{"compound": "Sn₉Pb₃O₁₆", "space_group": "C222", "method": "WC", "remark": "doubtful: it includes the strain energy of another functional's geometry", "formation energy from the elements [eV atom⁻¹]": -1.16}